DFT results

Interstitial Y in Si (charge 0, spin 3/2, about Td symmetry, nucleus: Si with 4 Si at 2.35 to 2.36 Å, 8.07 Å from the atom with the most spin, mean of 24 alike) was studied in HSE06 (remark: the ground state is unsure; probably depends on the cell's size; rough, as it's sensitive to the k-mesh; the isotropic part lacks core polarization), where its isotropic ²⁹Si hyperfine coupling a equals -4.52 MHz and its axial ²⁹Si hyperfine coupling b (A∥ = a + 2b) equals -0.08 MHz.